Calculated properties

Within DFT-r2SCAN, Ge substituting for Al in purple plague (AuAl2) (Fm-3m) (1 in 16) is found to have a substitutional energy of 0.97 eV.
CrW8 (I4/mmm) was studied in DFT-PBEsol, where its average volume per atom equals 15.2 A^3/atom.
Within DFT-HSE06, a neutral scandium self-interstitial (Sc_i) in NiSc7Cl12 (R-3) (40-atom cell, from the pure elements) (remark: doubtful: it includes the strain energy of another functional's geometry) is found to have a formation energy E_f of 1.79 eV.
A tin atom occupying an indium lattice site (Sn_In) (site 2 of 3) in In6Cu6La (C2/m) (1 in 12) was studied in r2SCAN+rVV10, where its substitutional energy equals 0.25 eV.